First-principles data

r2SCAN+rVV10 predicts that the band of the O-H stretch of weakly hydrogen-bonded OH bonded to Si and Zn (one mode per cell) at the reacting site after the step Zn-O-H* + Hf(NMe2)4 → Zn-O-Hf(NMe2)3* + HNMe2 (earlier: ZnMe2 binds at O-H and loses Me as CH4, then H2O replaces the grafted group's Me with OH, releasing CH4) on (101)-oriented alpha-cristobalite SiO₂ with 4.9 Q3 Si-OH surface sites per nm² (1.6 nm² supercell) (remark: the product may have lower forms) has a mean length of the stretching bonds of 0.972 Å, a Cartesian force constant between the bond's two atoms (along the bond) of 45.5 eV/Å² and a hydrogen-bond length from H to O of 2.32 Å.